## LuCdB (P-3m1)
r²SCAN results
density: 9.53 g/cm³
energy above competing phases: 109 meV/atom
cohesive energy: 4.28 eV/atom
states at Fermi level: 0.56 per eV per atom

## Cs2MnI6 (Fm-3m)
r2SCAN+U+rVV10 results
density: 4.96 g/cm³
energy above competing phases: 72 meV/atom
states at Fermi level: 0.55 per eV per atom

## La2MnVO6 (C2/m)
r2SCAN+U results
density: 6.39 g/cm³
energy above competing phases: 10 meV/atom

## ZnSn2Cl6 (C2)
r2SCAN+rVV10 results
density: 3.50 g/cm³
energy above competing phases: 66 meV/atom
cohesive energy: 3.05 eV/atom

## YFe2H3 (R-3m)
r²SCAN results
density: 5.60 g/cm³
energy above competing phases: 259 meV/atom
cohesive energy: 3.63 eV/atom
states at Fermi level: 0.26 per eV per atom

## CaTh2NbSn5 (Cmcm)
r²SCAN results
density: 8.21 g/cm³
energy above competing phases: 74 meV/atom
cohesive energy: 4.58 eV/atom
states at Fermi level: 0.37 per eV per atom

## YCuTeSe (Pnma)
r²SCAN results
density: 5.74 g/cm³
energy above competing phases: 41 meV/atom
cohesive energy: 4.45 eV/atom

## Ti2InN MAX phase
GGA-PBE results
density: 6.41 g/cm³
energy above competing phases: -68 meV/atom
cohesive energy: 5.61 eV/atom
states at Fermi level: 0.64 per eV per atom
lab value: density = 6.54 g/cm³ (theoretical density from lattice parameters)

## LuCuZn3Te5 (P3m1)
r²SCAN results
density: 6.34 g/cm³
energy above competing phases: 19 meV/atom
cohesive energy: 3.12 eV/atom

## NiSi5P4 (I-4)
r2SCAN+rVV10 results
density: 3.02 g/cm³
cohesive energy: 4.55 eV/atom

## GaPH3Cl3 (P63mc)
r2SCAN+D4 results
density: 2.08 g/cm³
energy above competing phases: -39 meV/atom

## β-SeO2
r2SCAN+rVV10 results
density: 4.41 g/cm³
energy above competing phases: -194 meV/atom
cohesive energy: 3.55 eV/atom
lab value: SeO2 (selenolite, P42/mbc): density = 4.162 g/cm³